Simulation summary

crystal  symmetry  case  method  remark  result
cubic Y2O3  Ia-3  Sn on Y's site, in its lowest form at each charge  DD-r2SCAN  not checked against measurements  defect relaxation volume in charge state +1 at EF = E_VBM -8.8 Å³; V_rel (q = +1, EF = CBM) -4.1 Å³; strain derivative of the defect formation energy, dE_f/dε, for biaxial tension in the (001) plane, q = +1, EF at the VBM 86 meV/%; lowest slope of formation energy vs. tensile strain among defect orientations, uniaxial stress along [110], charge +1, Fermi level at the valence band maximum 25 meV/%; max. dE_f/dε over orientations (uniaxial stress ∥ [110], tensile ε > 0, q = +1, EF = E_VBM) 44 meV/%
B at the coincidence interface of Ir(111) with Ti-terminated TiN(111)  -  one solute atom per 1.02 nm², matched at 16:13 surface cells, rotated by 13.9°, TiN strained by 0.8% and 0.8%  r²SCAN  this method missed its lab check; an idealized interface, with no sites tried inside the TiN; the conductor would break within itself first  solute-induced change in the work of separation per solute atom in the Rice-Wang model, solute on the TiN side after fracture (negative = embrittling) 0.73 eV; change in work of separation per unit area, solute on the TiN fracture surface 0.11 J/m²
oxidation of the Si-Si bond in the silicon cluster model SiH2(SiH3)-SiH3 by aqueous H2O2/HCl  -  3 extra explicit H2O, preassociated etchant at 1 mol/L, concerted oxidation  ωB97M-V/SMD//B3LYP-D4  this method missed its lab check  ΔGRC relative to isolated reactants (T = 25 °C) 27.4 kJ mol⁻¹; Gibbs energy of the transition state relative to the separated reactants (2 Si-O bonds form, Si-Si breaks, O-O breaks and H transfer, 25 °C) 143.0 kJ/mol; relative Gibbs energy of the post-reaction complex (25 °C, separated reactants as zero) -472.1 kJ mol⁻¹
interstitially incorporated Zr in amorphous Ta36Si14N50  -  largest-void insertion with ionic relaxation, mean of the per-site values  PBEsol on r2SCAN geometries  the same calculation in r2SCAN missed its lab check; a learned potential made the glass; the glass settled further at some sites; single hops understate the barrier to diffusion  lowest hopping barrier (single jump) 1.86 eV; dissolution energy at the saddle point of the lowest-barrier hop, relative to bulk Zr -0.31 eV